DFT results

A neutral Se vacancy (VSe) (next to 4 Zn) in ordered Cd0.5Zn0.5S0.5Se0.5 [P3m1] (36-atom cell, from the pure elements) was studied in DFT-LDA (remark: doubtful: it includes the strain energy of another functional's geometry), where its formation energy equals 3.93 eV. 3R-MoSe2 [R3m] was studied in rev-vdW-DF2, where its average volume per atom equals 20.5 Å^3/atom. Within PBE+D3(BJ), In6Se5S [Cm] is found to have a formation energy per atom of -0.50 eV per atom. A sheet of ZrSnSe3S was studied in DFT (PBEsol), where its average nearest-neighbor distance equals 2.634 angstrom, its thickness excluding van der Waals radii equals 3.230 angstrom, its length of lattice vector a equals 7.438 angstrom, its length of lattice vector b equals 13.17 angstrom, its average distance from S to its 3 nearest neighbors equals 2.585 angstrom and its average distance from Se to its 3 nearest neighbors equals 2.700 angstrom. cubic ZnSe was studied in PBE+SOC, where its calculated VBM–CBM gap equals 1.02 eV. Experimentally, ZnSe (F-43m) has a band gap of 2.58 eV (298 K). ordered Cs0.5K0.5PbBr3 [Amm2] was studied in DFT (PBE) (remark: doubtful: it includes the strain energy of another functional's geometry), where its ΔE_mix vs. Amm2 CsPbBr3 and Amm2 KPbBr3 equals 3.535 meV/atom. A free-standing 2D crystal of Sb2SSeTe [R3m] (2 layers) was studied in PBE+D3(BJ) (remark: doubtful), where its valence band maximum below the vacuum level equals 5.84 eV. Within GFN1-xTB (tight binding), a neutral Ge vacancy (VGe) (next to 1 Ge and 3 Si) in ordered Si0.5Ge0.5 [R3m] (under +0.5% of biaxial strain in the (0001) plane ({111} on the underlying cubic axes), 32-atom cell) is found to have a calculated energy gap between occupied and unoccupied states of 0.000 eV. A neutral O vacancy (VO) (site 3 of 3) in manganese aluminum oxide (MnAlO3) [P-1] (30-atom cell) was studied in DFT (PBE), where its total spin magnetic moment of the cell equals 0.000 μB and its largest local magnetic moment (spin contribution) equals 3.446 μB. A free-standing 2D crystal of Mn2PAsS6 was studied in DFT (PBE), where its length of lattice vector a equals 5.994 angstrom and its thickness excluding van der Waals radii equals 3.112 angstrom. Within DFT (PBE), the (111) surface plane of platinum sulfide (PtS2) [Pa-3] (10.1 Å film) (remark: doubtful: the gap is so narrow that the bands may be crossed or inverted) is found to have a calculated VBM–CBM gap of 0.03 eV. When bulk PtS2 (P-3m1) is measured, the band gap is 0.95 eV (layer-type structure). Within PBE+D3(BJ), a Nb substitutional on Hf (NbHf) (next to 4 S and 2 Se) in HfSSe [P2/m] (under -3% of biaxial strain in the (100) plane ({0001} on the underlying hexagonal axes), 1 in 8) (remark: doubtful) is found to have a total spin magnetic moment of the cell of 0.327 μB and a largest local magnetic moment (spin contribution) of 0.113 μB. Within WC, the (110) surface plane of ordered PbS0.5Se0.5 [P4/mmm] (12.0 Å film) is found to have a valence band maximum below the vacuum level of 4.41 eV. Within DFT (PBE), a neutral Ge vacancy (VGe) (site 2 of 3) in ordered Si1.5Ge1.5N4 [Pm] (28-atom cell) is found to have a total spin magnetic moment of the cell of 4.002 μB and a largest local magnetic moment (spin contribution) of 0.605 μB. ordered Ge1.25Si0.75C [Pm] was studied in DFT-LDA, where its DOS near EF (about ±0.4 eV) equals 0.062 states/eV per atom. An O substitutional on S (OS) (next to 6 W) in TiWCS [P-6m2] (1 in 8) was studied in DFT (PBEsol), where its DOS near EF (about ±0.4 eV) equals 0.431 states/eV per atom. A neutral In-on-Ga antisite in In2AlGaN4 [Pm] (32-atom cell) was studied in HSE06@PBE, where its calculated maximum gap around the Fermi energy equals 2.075 eV and its calculated energy gap between occupied and unoccupied states equals 2.075 eV. The (0001) surface of AgMg3 [P63/mmc] (4.9 Å film) was studied in EAM (force field), where its surface energy equals 0.50 J/m^2. Co2NiSi6 [P-3m1] was studied in DFT (PBEsol), where its length of lattice vector a equals 3.772 angstrom, its lattice parameter c equals 9.188 angstrom, its volumetric mass density equals 5.062 g/cm^3, its average nearest-neighbor distance equals 2.282 angstrom and its shortest interatomic contact equals 2.262 angstrom. The (10-11) surface plane of Li-Ga compound Li3Ga2 [R-3m] (10.9 Å film) was studied in DFT-LDA, where its work function φ equals 3.18 eV. Within DFT (PBEsol), strontium copper antimonide (SrCu2Sb2) [P4/nmm] is found to have an average volume per atom of 21.7 Å^3/atom. Ga2Al2NAs3 [Cm] was studied in DFT (PBE), where its volumetric mass density equals 4.551 g/cm^3, its average nearest-neighbor distance equals 2.169 angstrom, its length of lattice vector a equals 10.67 angstrom, its length of lattice vector b equals 7.686 angstrom, its lattice parameter c equals 7.690 angstrom and its β angle of the conventional unit cell equals 90.15 deg. Within DFT-LDA, ordered GeS0.25Te0.5Se0.25 [Pm] is found to have a directionally averaged hole effective mass (harmonic mean) of 0.526 mₑ. Within DFT (PBE), the Cu-Zn compound Cu3Zn [P-6m2] is found to have a DOS near EF (about ±0.4 eV) of 0.311 states/eV per atom. Within DFT (PBE), the (11-20) surface of PtCuSn2 [P-3m1] (6.2 Å film) is found to have a work function φ of 4.12 eV. Within DFT-LDA, the (0001) surface plane of 4H-Ge [P63/mmc] (13.3 Å film, hydrogen-capped) is found to have a surface energy referenced to the bulk and molecular H2 of 0.148 J/m^2. Within r2SCAN meta-GGA, the (11-20) surface plane of ordered Hg0.5Cd0.5S0.5Te0.5 [P3m1] (6.6 Å film) is found to have an average nearest-neighbor distance of 2.563 angstrom, a slab thickness between the outermost nuclei of 5.030 angstrom and a shortest interatomic contact of 2.466 angstrom. RbKBa3Sr3 [Pm] was studied in r2SCAN+D4 (remark: doubtful: it includes the strain energy of another functional's geometry), where its formation energy per atom equals 0.13 eV per atom. The (100) surface plane of magnesium indium aluminum silicide (MgInAl2Si2) [Pmn21] (4.0 Å film) was studied in DFT-LDA, where its surface energy equals 0.85 J/m^2. The (001) surface of rock-salt HfN [Fm-3m] (20.4 Å film) was studied in RPBE, where its work function φ equals 2.15 eV. Measurements on HfN (Fm-3m) find a work function of 3.7 eV. Within DFT (PBEsol), a free-standing 2D crystal of ordered BiSbSe0.5S0.5Te2 is found to have a calculated VBM–CBM gap of 0.80 eV. S substituting for P (next to 3 Ga and 1 In) in InGaPAs [Cm] (1 in 8) was studied in DFT (PBE), where its length of lattice vector a equals 15.28 angstrom, its length of lattice vector b equals 4.167 angstrom, its lattice parameter c equals 7.168 angstrom, its average nearest-neighbor distance at the 4-coordinate dopant site equals 2.594 angstrom and its change in cell volume per atom equals 1.016 %.